Simulation summary

amorphous In-Ga-Zn-O (In:Ga:Zn = 3:2:1), Zn atom (neighbours O at 1.94, 1.97, 2.02 and 2.08 Å; nearest metal In at 3.00 Å; 2.35 Å from the defect) at an O vacancy (charge +2; the missing O was bonded to 1 Ga and 3 Zn; nearest metals Zn at 2.4 Å, Zn at 2.5 Å, Zn at 2.6 Å, Ga at 2.7 Å and In at 3.1 Å); HSE06 on r2SCAN geometries (remark: such values missed their lab check; a learned potential made the glass); nuclear quadrupole coupling constant C_Q of ⁶⁷Zn 46.4 MHz; EFG asymmetry parameter η 0.19
α-quartz SiO2 (P3221), aluminum–hydrogen defect pair (Al_Si–H_i), net magnetization 1 μB (q = -1), 0 μB (q = -2); DD-r2SCAN (remark: one charge is never the lowest (negative U); the pair isn't bound at some charges; one vibration describes it poorly; such barriers missed their lab check, and real ones can be far lower); classical e⁻ capture barrier (CCD curve crossing, q_initial = -1) 0.01 eV; electron capture barrier from Marcus theory (initial charge state -1) 0.00 eV; Marcus hole-capture barrier, q = -2 2.32 eV
the gas-phase protolysis HfCl4 + (CH3)2NNH2 → Hf(CH3N(CH3)NH)Cl3 + HCl; PW6B95-D3(BJ)//ωB97X-D3(BJ) (remark: the same calculation in ωB97M-V missed its lab check on activation energies; the saddle lies below the separated products); enthalpy of the singlet transition state relative to the separated reactants at 298 K 10.8 kJ/mol
indium zinc oxide (amorphous, 1 In per 2 Zn), Zn atom (bonded to 4 O; 2.87 Å from the defect) at interstitial H (charge +1; as a hydroxyl; nearest metals Zn at 2.2 Å, In at 2.5 Å, In at 2.7 Å, Zn at 2.8 Å and Zn at 2.9 Å); r2SCAN meta-GGA (remark: not checked against measurements; a learned potential made the glass; without the cell's charged background, about 0.2 eV higher per unit of positive charge; with the core hole its sign may differ); initial-state zinc 1s core-electron binding energy minus its mean value in the film without defects -0.04 eV; initial-state Zn 1s core-level shift (CLS) from the same atom's binding energy in the pristine structure -0.11 eV
gas-phase ion-pair formation e⁻ + BMe2(SiMe3) → BMe2⁺ + SiMe3⁻ + e⁻; B2GP-PLYP-D3(BJ)//ωB97X-D3(BJ) (remark: not checked against measurements); reaction threshold energy from thermochemistry at 0 K 8.78 eV
amorphous InGaZnO4 of low density (5.24 g/cm³), In atom (neighbours O at 2.06, 2.07, 2.17, 2.18, 2.32 and 2.42 Å; nearest metal Zn at 2.97 Å; 7.2 Å from the defect) at an O vacancy holding one H (charge 0; as H on metal; the missing O was bonded to 2 Ga and 1 Zn; nearest metals Ga at 1.7 Å, Zn at 2.0 Å, Ga at 2.3 Å, Zn at 3.0 Å and Zn at 3.4 Å); LAK on r2SCAN geometries (remark: not checked against measurements; a learned potential made the glass; it may ionize in a larger cell; the isotropic part lacks core polarization; this form is never the stable one in HSE06); ¹¹⁵In isotropic hyperfine coupling constant 60.8 MHz; ¹¹⁵In hyperfine coupling tensor principal component (smallest in magnitude) 59.0 MHz; principal hyperfine parameter Aii of ¹¹⁵In (second largest in magnitude) 59.2 MHz; A_max(¹¹⁵In) (hyperfine principal value of largest magnitude) 64.2 MHz
Zr4Al3 (P6/mmm), randomly placed Zr atoms on Al sites, 6.2 per 100 lattice sites, or 14% of the Al sites; DFT (PBEsol); shortest Al–Al distance 2.61 Å; minimum Al–Zr nearest-neighbor distance 2.71 Å; shortest Zr–Zr distance 2.53 Å
dangling bond on an N atom bonded to two Si and one Ga, near Si3N4/polar-Al0.25Ga0.75N interfaces, within amorphous Si3N4, 1.4 Å from interface 1 (Al0.25Ga0.75N (0001), metal face, against Si3N4); r2SCAN meta-GGA (remark: one site in one model; shallow levels aren't counted; the carrier is trapped on other atoms nearby); preferred charge state in the p-type limit (Fermi level at the Al0.25Ga0.75N VBM) 0.00 e; q (EF at Al0.25Ga0.75N CBM) -1 e
near-interface Si vacancy in SiO2/Si0.75Ge0.25(001) with the Si0.75Ge0.25 strained to match Si, z = 2.2 Å into Si0.75Ge0.25, with z = 0 at interface 1, site surrounded by 1 Ge and 3 Si nearest neighbours; HISS (remark: one site in one model; includes a wider rearrangement of the stack; the carrier is trapped on other atoms nearby; its rebonding leaves an atom further out short of a bond; not converged with the cell's size; the same calculation in HSE06 missed its lab check); energy of the 0/-1 transition level relative to the valence-band edge of Si0.75Ge0.25 1.02 eV
process e⁻ + Co(OAc)3 → Co(OAc)2 + OAc⁻ (dissociative attachment, gas phase); r2SCAN-D4//ωB97X-D3(BJ) (remark: not checked against measurements); reaction threshold energy from thermochemistry at 0 K -0.20 eV
wurtzite ZnO (P63mc), N on O's site next to Na on Zn's site, charge -1, spin 1/2, about C3v symmetry, nucleus: O with 4 Zn at 1.96 to 2.01 Å, 3.01 Å from the atom with the most spin, mean of 3 alike; r2SCAN on HSE06 geometries (remark: in a test radical the isotropic part was over 25% off the all-electron value); isotropic ¹⁷O hyperfine constant A_iso -13.1 MHz; anisotropic part b of the ¹⁷O hyperfine interaction (A∥ = a_iso + 2b) -4.89 MHz
NH2/OH/NH-terminated a-Si2N2O (1.7, 3.4 and 3.4 groups/nm², respectively), etch step (*O)Si(OH)3 + H2O(g) + H2O(g) → *OH + H2O(g) + Si(OH)4(g) (H2O breaking the last Si-O back bond, with a second H2O as the proton's relay; once the site has reacted with 2 H2O), Si center with Si-O distances of 1.62, 1.62, 1.63 and 1.63 Å before reaction, 1.62 Å bond cleaved, 1.18 nm² simulation cell; r2SCAN+rVV10 (remark: one patch of a glass that a learned potential made; one site of one small amorphous model; the surface is metastable, as it has a lower form); Si-O distance at the transition state (a bond that the reaction forms) 1.69 Å; O···H distance in the TS, shorter of the two bonds that form 1.02 Å; transition-state O-H distance, longer of the two bonds made 1.37 Å; O-H distance at the TS (shorter of the two bonds cleaved) 1.11 Å; O-H distance at the TS (longer of the two bonds cleaved) 1.57 Å; silicon–oxygen separation in the transition state for the bond that breaks 1.94 Å